Simulation summary

Crystal & Space group & System & Method & Remark & Result \\
\hline
AlN, layered hexagonal, buckling suppressed by constraint, cation-site dopants Mg (25%) and Ge (25%) & - & zero pressure, one Al24Mg12Ge12N48 SQS & HSE06 on r²SCAN+rVV10 geometries & this method missed its lab check & calculated bandgap energy (counting any defect levels) 2.3 eV \\
AlN & - & boron–hydrogen defect pair (B_Al–H_i), charge 0, spin 1/2, about Cs symmetry, nucleus: B with 3 N at 1.60 Å and 2 Al at 2.45 to 2.46 Å, part of the defect and with the most spin & r²SCAN on HSE06 geometries & this charge is never the stable one; in a test radical the isotropic part was over 25% off the all-electron value & isotropic hyperfine parameter a for ¹¹B 159 MHz; axial part b of the boron-11 hyperfine tensor (where A∥ = a + 2b) 37.5 MHz \\
tetragonal HfO2:Mg,Mo (P42/nmc, 6.25% Mg and 6.25% Mo relative to all cations) & - & zero pressure, one Hf28Mg2Mo2O64 SQS & HSE & not checked against measurements; the tetragonal cell is distorted, and is tetragonal only on average & shortest axis of the pseudocubic unit cell 5.066 angstrom; intermediate edge length of the pseudocubic cell 5.075 angstrom; largest pseudocubic lattice parameter 5.186 angstrom \\
second intermediate along the pathway by which HF breaks the Si–N bond of SiF3-N(CH3)SiH3 (a cluster representing SiCN) in water & - & 3 further explicit waters, etchant at 1 mol/L, associative path; at this point: adduct & ωB97M-V/SMD//B3LYP-D4 & - & Wiberg bond index (WBI) for the Si-N bond to the departing group 0.48; IAO-derived charge of the silicon center 2.04 e; IAO-derived partial atomic charge on the N being displaced -0.81 e \\
gaseous Sn(NHMe)(NEtMe) & - & name: (ethylmethylamido)(methylamido)tin & binary-encounter-Bethe (BEB) theory on Hartree-Fock orbitals with an ωB97M-V threshold & not checked against measurements & electron-impact ionisation rate coefficient for Maxwellian electrons at kT = 2 eV 9.8e-16 m³/s; electron-impact ionisation rate coefficient for Maxwellian electrons at kT = 3 eV 6e-15 m³/s; electron-impact ionisation rate coefficient for Maxwellian electrons at kT = 5 eV 3.2e-14 m³/s \\
h-BN & P63/mmc & C on B's site next to a vacancy of B, at the measured lattice, charge 0, spin 1, about Cs symmetry, nucleus: N with 3 B at 1.44 to 1.46 Å, 2.39 Å from the atom with the most spin & r²SCAN on HSE06 geometries & not fully relaxed; the sign means little, as η is near 1 & ¹⁴N nuclear quadrupole coupling constant 0.32 MHz \\
pristine β-Si3N4(0001) & - & Si atom (in C4H9Si; bonded to 4 C) of reacted SiMe4 (split into C4H9Si (on Si) and 3 × H (on N)), adsorption density 0.67 nm⁻² & HSE06 ΔSCF on r²SCAN+rVV10 geometries & not checked against measurements; the surface is metastable, as it has a lower form; other products may be lower & core-level Si 2p3/2 binding-energy shift (relative to Si bonded to 4 C in gaseous SiMe4) 0.47 eV \\
a single Al adatom at an A step (with a square microfacet) of Pd(111) & - & - & r²SCAN+rVV10 & this method missed its lab check on metal adatoms; the adatom is metastable, as it's lower once it enters or rearranges the surface; the slab's magnetism may be an artefact & energy change on adsorbing a free atom at the step's foot (negative if bound) -6.017 eV \\